Calculated properties

r²SCAN+rVV10 gives the ligand transfer O* + Hacac → O-H* + acac*, which hands acac to a top Si atom (originally bonded to 4 O) on amorphous SiO2 with 1.4 free OH per nm² (1.45 nm² cell) (remark: one patch of a glass that a learned potential made; the site is in a strained three-membered ring; the surface is metastable, as it has a lower form) a length of the newly formed O-Si bond in the product of 1.65 Å and a length of the newly formed H-O bond in the product of 0.98 Å. r²SCAN+rVV10 predicts that the reaction C6H5S* + H2O → PhSH + OH* at a full inhibitor layer of benzenethiol (bound by PhSH + NH2* → C6H5S* + NH3; 3.4 per nm²) on amorphous Si$_{3}$N$_{4}$ with 4.3×10¹⁴ cm⁻² NH$_{2}$ and 4.3×10¹⁴ cm⁻² NH (1.16 nm² cell) (remark: its edge-sharing tetrahedra may be unusually reactive; one patch of a glass that a learned potential made; the slab has a lower form) has a length of the new O-Si bond in the product of 1.65 Å.